{"compound": "Si", "system": "As–F defect pair (As_Si–F_i), charge +1, spin 1/2, about Cs symmetry, nucleus: Si with 1 F at 1.84 Å, 2 Si at 2.32 Å and 1 As at 2.40 Å, with the most spin", "method": "r²SCAN on HSE06 geometries", "remark": "this charge is never the stable one; probably depends on the cell's size; the isotropic part lacks core polarization", "isotropic hyperfine interaction with the ²⁹Si nucleus [MHz]": -177, "b(²⁹Si) (A∥ = a + 2b) [MHz]": -25.0}
{"compound": "gaseous Ir(O)H2", "system": "name: dihydridooxoiridium", "method": "ωB97M-V//ωB97X-D3(BJ)", "proportion of Ir 5d character in the vertically ionised molecular orbital [%]": 63, "proportion of O 2p character in the vertically ionised molecular orbital [%]": 26, "proportion of H 1s character in the vertically ionised molecular orbital [%]": 9, "RMS radius of the orbital vacated by vertical ionization [Å]": 1.4}